[PET-OMat-S (machine-learned potential)] NpNi₂ (R-3m), uniaxial strain ε = +1.5% along [0001]: E_strained − E_unstrained = 4.531 meV/atom, uniaxial stress σ (positive in tension) = 0.858 GPa
[PET-OMAD-S+D3(BJ) (machine-learned potential)] S (P2₁/c), -3.6% [001] uniaxial strain, lateral dimensions fixed: E_strained − E_unstrained = 2.158 meV/atom, uniaxial stress σ (positive in tension) = -0.952 GPa
[MACE-MPA-0 (machine-learned potential)] RhSn₄ (P3₁21), +2% (11-20) biaxial strain: E_strained − E_unstrained = 6.569 meV/atom, mean biaxial stress (tension positive) = 2.161 GPa
[r²SCAN] Ba₃Sr₅Ti₈O₂₄ (P4/mmm), -1.5% (110) biaxial strain: E_strained − E_unstrained = 7.339 meV/atom, mean biaxial stress (tension positive) = -6.209 GPa
[MACE-MPA-0 (machine-learned potential)] BaCu₂P₂ (P4/nmm), +3% (001) biaxial strain: E_strained − E_unstrained = 12.26 meV/atom, mean biaxial stress (tension positive) = 3.433 GPa
[MACE-MPA-0 (machine-learned potential)] antiperovskite Ba₃SnO (Pm-3m), +1.2% (110) biaxial strain: E_strained − E_unstrained = 2.320 meV/atom, mean biaxial stress (tension positive) = 0.913 GPa
[GAM] In₃Al₄AsBi₆ (R3m), uniaxial strain ε = -0.8% along [0001]: E_strained − E_unstrained = 0.463 meV/atom, uniaxial stress σ (positive in tension) = -0.458 GPa
[r²SCAN] SrCaPb (Pnma), shear strain of +1.2% between the [010] and [001] directions: E_strained − E_unstrained = 0.385 meV/atom, stress in shear = 0.288 GPa
[r2SCAN+rVV10] C₁₀H₁₄O₄Pt (P-1), -0.8% (001) biaxial strain: E_strained − E_unstrained = 0.098 meV/atom, mean biaxial stress (tension positive) = -0.263 GPa
[GFN1-xTB (tight binding)] ordered Ge₀.₁₂₅Si₀.₈₇₅ (Cm), -1.6% (010) biaxial strain: E_strained − E_unstrained = 6.052 meV/atom, mean biaxial stress (tension positive) = -2.747 GPa
[PET-OMAD-S (machine-learned potential)] BaSiO₃ (P2₁2₁2₁), +1.2% (001) biaxial strain: E_strained − E_unstrained = 1.785 meV/atom, mean biaxial stress (tension positive) = 1.467 GPa
[PET-MAD-S 1.6 (machine-learned potential)] MgCl₂, two-dimensional structure, strained +1% along both in-plane axes: E_strained − E_unstrained = 1.224 meV/atom, mean in-plane 2D stress (positive = tensile) = 0.501 N/m
[vdW-DF-C09] LuIrAl (P-62m), -3.6% (0001) biaxial strain (remark: doubtful): E_strained − E_unstrained = 15.29 meV/atom
[r²SCAN] CdGaSbS (R3m), +3% (11-20) biaxial strain: E_strained − E_unstrained = 15.99 meV/atom, mean biaxial stress (tension positive) = 3.168 GPa
[GGA-PBEsol] SnPbGe₄Si₁₀ (Amm2), +0.75% (010) biaxial strain: E_strained − E_unstrained = 1.265 meV/atom, mean biaxial stress (tension positive) = 1.259 GPa
[GGA-PBEsol] Pt3In2 (P63/mmc), -2% uniaxial strain along [1-100]: E_strained − E_unstrained = 5.425 meV/atom, uniaxial stress σ (positive in tension) = -4.745 GPa